Computed values

| compound | case | theory | remark | out-of-plane polarization in the film's middle as a share of the bulk's [%] |
|---|---|---|---|---|
| FE KNbO3 (tetragonal, P4mm, (001) orientation) between the Ru-terminated faces of two RuAl(001) electrodes shorted together | 16 cation planes thick, ending in NbO2 below and KO above, CsCl-type RuAl strained to fit the film, abrupt single-domain model, polarized toward the top interface | r2SCAN+rVV10 | not checked against measurements; the electrode is strained by up to 5.8%; carriers spilled into the film in r2SCAN+rVV10, so barriers and fields reflect a pinned band edge, not the interface | 71 |
| tetragonal KNbO3(001) thin film (space group P4mm) with rhodium (001) top and bottom electrodes shorted together | 16 cation planes thick, ending in NbO2 below and KO above, fcc Rh strained to fit the film, abrupt single-domain model, polarized toward the top interface | r2SCAN+rVV10 | not checked against measurements; a band edge is near the Fermi level in r2SCAN+rVV10, so carriers may spill into the film | 95 |
| tetragonal PbZr0.5Ti0.5O3(001) thin film (space group P4mm) with nickel (001) top and bottom electrodes shorted together | 17 cation layers thick, (Zr,Ti)O2-terminated, ordered alloy, fcc Ni electrodes strained to the film, abrupt single-domain model | r2SCAN+rVV10 | not checked against measurements; carriers spilled into the film in r2SCAN+rVV10, so barriers and fields reflect a pinned band edge, not the interface | 85 |